the reaction N2H4* → 2 NH2* on Ru(10-11) by optB88-vdW//rev-vdW-DF2 (remark: the same calculation in rev-vdW-DF2 missed its lab check) → intrinsic activation energy of the surface step, from the adsorbed reactant 0.34 eV, TS energy vs. gas-phase reactant -1.46 eV
the reaction TaHCp2* → TaCp2* + H* on Si-terminated TaSi2(10-12) by RPBE//rev-vdW-DF2 (remark: the barrier may be too low, as DFT didn't follow the whole path; the barrier may be far too high, as the path may not begin at the reactant's lowest pose) → intrinsic activation energy of the surface step, from the adsorbed reactant 1.35 eV
the reaction Ti(NH)Br* → Ti(NH)* + Br* on N/Ti-terminated TiN(100) by r²SCAN+rVV10//rev-vdW-DF2 (remark: the same calculation in rev-vdW-DF2 missed its lab check; the top lies below the separated reactants or products) → intrinsic activation energy of the surface step, from the adsorbed reactant 1.41 eV
the reaction Ir(hfac)(CO)* → Ir(hfac)* + CO* on Ir(211), hfac: hexafluoroacetylacetonate by optB88-vdW//rev-vdW-DF2 (remark: the same calculation in rev-vdW-DF2 missed its lab check) → intrinsic activation energy of the surface step, from the adsorbed reactant 0.19 eV
decomposition of MoOCl4* to MoOCl3* + Cl* over silicon-terminated tetragonal MoSi2(112) with preadsorbed molybdenum (19.4 atoms/nm²), lateral cell area: 1.24 nm² by r²SCAN+rVV10//rev-vdW-DF2 (remark: the same calculation in rev-vdW-DF2 missed its lab check on clean surfaces' barriers; the surface itself rearranges; the layer rearranges into a lower form than its reference; an adsorbed state may be short-lived; it may split as it lands; the saddle has no imaginary mode on a rigid slab; an earlier saddle may be higher) → intrinsic activation energy of the surface step, from the adsorbed reactant 0.05 eV
SiClI* → SiCl* + I* on the Si-terminated Mo3Si(110) surface by rev-vdW-DF2 (remark: this method missed its lab check) → intrinsic activation energy of the surface step, from the adsorbed reactant 0.15 eV
reaction Mo((CH3)3CN)2(N(CH3)2)* → Mo((CH3)3CN)(N(CH3)2)* + (CH3)3CN* on Mo(111) by optB88-vdW//rev-vdW-DF2 (remark: the same calculation in rev-vdW-DF2 missed its lab check) → intrinsic activation energy of the surface step, from the adsorbed reactant 0.30 eV
CH3NC(CH3)NCH2(a) → CH3CNCH2(a) + CH3N(a), NiSi(111), Ni/Si termination by r²SCAN+rVV10//rev-vdW-DF2 (remark: the same calculation in rev-vdW-DF2 missed its lab check; the surface itself rearranges) → intrinsic activation energy of the surface step, from the adsorbed reactant 1.01 eV, TS energy vs. gas-phase reactant -2.64 eV
decomposition of adsorbed BH2N(C(CH3)(NCH3))(CH3) to adsorbed BHN(C(CH3)(NCH3))(CH3) and adsorbed H over Co(0001) by rev-vdW-DF2 (remark: this method missed its lab check) → intrinsic activation energy of the surface step, from the adsorbed reactant 0.28 eV, TS energy vs. gas-phase reactant -2.11 eV
dissociation of adsorbed CH3CH2CH2CH into adsorbed CH3CH2CH2C and H on the Al/Ir-terminated IrAl(110) surface by r²SCAN+rVV10//rev-vdW-DF2 (remark: the same calculation in rev-vdW-DF2 missed its lab check) → intrinsic activation energy of the surface step, from the adsorbed reactant 0.62 eV
loss of one F atom from adsorbed SiH2F to the W(110) surface, leaving SiH2* and F* by RPBE//rev-vdW-DF2 → intrinsic activation energy of the surface step, from the adsorbed reactant 0.77 eV
reaction RuCl* → Ru* + Cl* on Ru/Si-terminated CsCl-type RuSi(110) by r²SCAN+rVV10//rev-vdW-DF2 (remark: the same calculation in rev-vdW-DF2 missed its lab check) → intrinsic activation energy of the surface step, from the adsorbed reactant 0.73 eV
loss of one F atom from adsorbed AlF2 to the Rh(211) surface, leaving AlF* and F* by optB88-vdW//rev-vdW-DF2 (remark: the same calculation in rev-vdW-DF2 missed its lab check) → intrinsic activation energy of the surface step, from the adsorbed reactant 0.79 eV
TiSi2(131) surface step CH2N(ad) → HCN(ad) + H(ad) (Strukturbericht C54, Si/Ti-terminated, cell edges a < b < c) by optB88-vdW//rev-vdW-DF2 (remark: the same calculation in rev-vdW-DF2 missed its lab check) → intrinsic activation energy of the surface step, from the adsorbed reactant 1.20 eV
the reaction CH3C(O)CHC(CH2)O* → CH2C(O)CHC(CH2)O* + H* on Si-terminated PtSi(011) (axes b < a < c) by rev-vdW-DF2 (remark: this method missed its lab check; the barrier may be too low, as DFT didn't follow the whole path) → intrinsic activation energy of the surface step, from the adsorbed reactant 0.65 eV
dissociation of adsorbed Al(CH3)F2 into adsorbed Al(CH3)F and F on the Al/Ni-terminated NiAl(110) surface by rev-vdW-DF2 (remark: this method missed its lab check) → intrinsic activation energy of the surface step, from the adsorbed reactant 0.71 eV, TS energy vs. gas-phase reactant -1.03 eV